hybrid DFT (HSE06) run on AlSiTe (R-3m) finished: size of the HSE06 energy gap shift on stretching by 1% in the plane = 3.4 meV
hybrid DFT (HSE06) run on BiGeTe3 (R-3) finished: size of the HSE06 energy gap shift on stretching by 1% in the plane = 86.2 meV